At the DFT-r2SCAN level, a (100) film of FeIrB (about 8 Å thick (on the ordered crystal's own axes), with Ru for the outermost Fe) shows a density of states N(E) averaged over approximately EF ± 0.2 eV of 0.444 states/eV per atom, a spin polarisation in the vicinity of the Fermi level of -22.29 % and a largest single-site spin moment (m_max) of 3.055 μB. At the vdW-DF3-opt2 level, Co5GaAl4 (P4/mmm) shows a density of states N(E) averaged over approximately EF ± 0.2 eV of 0.504 states/eV per atom. According to DFT (LDA), the (110) surface of FePdNi4 (C2/m) (6.4 Å film) has a density of states N(E) averaged over approximately EF ± 0.2 eV of 1.286 states/eV per atom, a spin polarisation in the vicinity of the Fermi level of -73.86 % and a largest single-site spin moment (m_max) of 2.926 μB. According to DFT-PBEsol, the (100) facet of Mo3Nb2Ti (Cmm2) (film thickness 9.5 Å) has a density of states N(E) averaged over approximately EF ± 0.2 eV of 1.081 states/eV per atom.